Simulation summary

Within r2SCAN+D3, a-Ge0.15Si0.2S0.65 (remark: a learned potential made the glass) is found to have a formation energy E_f of -0.490 eV per atom.